Computed values

Crystal & Space group & System & Functional & Result \\
\hline
monoclinic Sr$_2$Ga$_2$Ge & C2/m, monoclinic & neutral $\mathrm{Kr_{i}}$ defect, 30 atoms per supercell & DFT (PBEsol) & density of states within about 0.4 eV of the Fermi energy 0.417 states/eV per atom \\
InCrO3 & R-3 & (10-11) surface, 8.6 Å film & SevenNet-0 (machine-learned potential) & specific surface energy 1.5 J/m² \\
FeAuSb4 & P21/c & (001) surface, 12.9 Å film & MS0 & density of states within about 0.2 eV of the Fermi energy 0.386 states/eV per atom \\
monoclinic W$_2$Ga$_2$Al$_7$ & C2/m, monoclinic & - & r²SCAN+SOC & density of states within about 0.4 eV of the Fermi energy 0.332 states/eV per atom \\